Calculated properties

Within PBEsol, CuSn8Sb (space group C222) (remark: doubtful) is found to have a density of states N(E) averaged over approximately E_F ± 0.2 eV of 0.556 states/eV per atom. Within PBE, NiCu₇ (space group Fm-3m, cubic) is found to have a density of states N(E) averaged over approximately E_F ± 0.2 eV of 0.318 states/eV per atom. TiW₃ (space group Cmmm, orthorhombic) was studied in WC, where its density of states N(E) averaged over approximately E_F ± 0.2 eV equals 0.768 states/eV per atom and its avg. Fermi velocity v_F equals 4.728 10⁵ m/s. Within PBEsol, InYN₂ (space group P4/mmm, tetragonal) (remark: doubtful) is found to have a density of states N(E) averaged over approximately E_F ± 0.2 eV of 0.026 states/eV per atom. Within PBEsol, Pt₃PdSiGe₃ (space group Pm, monoclinic) (-1.5% isotropic strain within the (001) plane) is found to have a density of states N(E) averaged over approximately E_F ± 0.2 eV of 0.295 states/eV per atom, a ΔE vs. the undeformed cell of 5.387 meV per atom and a direction-averaged in-plane stress σ_ip (positive for tension) of -3.433 GPa. MoTaTe₄ (space group P-6m2, hexagonal) (+1.2% isotropic strain within the (0001) plane) was studied in r²SCAN+rVV10, where its density of states N(E) averaged over approximately E_F ± 0.2 eV equals 0.497 states/eV per atom. Within PBEsol, WSnPtSe₆ (space group P3m1, trigonal) (at 2 GPa) (remark: doubtful) is found to have a density of states N(E) averaged over approximately E_F ± 0.2 eV of 0.200 states/eV per atom. Within LDA+SOC, WC-type NbN is found to have a density of states N(E) averaged over approximately E_F ± 0.2 eV of 0.121 states/eV per atom. Within PW91, Zr₃P₂S₃ (space group P-62m, hexagonal) is found to have a density of states N(E) averaged over approximately E_F ± 0.2 eV of 0.201 states/eV per atom. Within r²SCAN, 4H-Au (space group P63/mmc) (started as P63/mmc) is found to have a density of states N(E) averaged over approximately E_F ± 0.2 eV of 0.269 states/eV per atom and an avg. Fermi velocity v_F of 14.18 10⁵ m/s. Pb₂GeSi (space group C222, orthorhombic) was studied in LDA, where its density of states N(E) averaged over approximately E_F ± 0.2 eV equals 0.484 states/eV per atom and its avg. Fermi velocity v_F equals 10.49 10⁵ m/s. Within PBE, WCoGe2Si2 (space group P4/mmm) (on the lattice of WMoGe2Si2) is found to have a density of states N(E) averaged over approximately E_F ± 0.2 eV of 0.378 states/eV per atom. Within AM05, Cu₂FCl (space group P4/mmm, tetragonal) (remark: doubtful) is found to have a density of states N(E) averaged over approximately E_F ± 0.2 eV of 0.046 states/eV per atom. Within revPBE+SOC, simple cubic Sn is found to have a density of states N(E) averaged over approximately E_F ± 0.2 eV of 0.557 states/eV per atom and an avg. Fermi velocity v_F of 13.07 10⁵ m/s. Within PBE, Ni₆FeMn (space group P4/mmm, tetragonal) (uniaxial strain ε = +2.4% along [001]) is found to have a density of states N(E) averaged over approximately E_F ± 0.2 eV of 0.735 states/eV per atom, a DOS spin polarization near E_F of -43.16 %, a largest on-site spin moment of 3.348 Bohr magnetons, a ΔE vs. the undeformed cell of 3.300 meV per atom and a longitudinal stress in uniaxial tension (+) or compression (−) of 3.978 GPa. LaB₂ (space group I4/mmm, tetragonal) was studied in PBE, where its density of states N(E) averaged over approximately E_F ± 0.2 eV equals 0.557 states/eV per atom and its avg. Fermi velocity v_F equals 5.255 10⁵ m/s. ZnGeN₂ (space group P-6m2, hexagonal) (fixed ZnSiN₂ cell) was studied in PBEsol (remark: doubtful), where its density of states N(E) averaged over approximately E_F ± 0.2 eV equals 0.146 states/eV per atom. Within LDA, Zr₂CN (space group R-3m, rhombohedral) (fixed Ti₂CN cell) is found to have a density of states N(E) averaged over approximately E_F ± 0.2 eV of 0.216 states/eV per atom and an avg. Fermi velocity v_F of 9.059 10⁵ m/s. Within LDA, TlAuCs₂I₆ (space group P4/mmm, tetragonal) is found to have a density of states N(E) averaged over approximately E_F ± 0.2 eV of 0.252 states/eV per atom. FeZr₂ (space group I4/mcm, tetragonal) (uniaxial strain ε = +1.5% along [100]) was studied in SCAN, where its density of states N(E) averaged over approximately E_F ± 0.2 eV equals 0.855 states/eV per atom. ReSSe (space group P-3m1, trigonal) (fixed WSSe cell) was studied in LDA, where its density of states N(E) averaged over approximately E_F ± 0.2 eV equals 0.693 states/eV per atom. NbZrSr₂O₆ (space group P4/mmm, tetragonal) was studied in PBE, where its density of states N(E) averaged over approximately E_F ± 0.2 eV equals 0.257 states/eV per atom. Within PBE+D3(BJ), MoWP₂I₂ (space group P-6m2, hexagonal) (at 8 GPa) is found to have a density of states N(E) averaged over approximately E_F ± 0.2 eV of 0.470 states/eV per atom. Within r²SCAN, GaMo₆As (space group Pm-3, cubic) is found to have a density of states N(E) averaged over approximately E_F ± 0.2 eV of 0.455 states/eV per atom.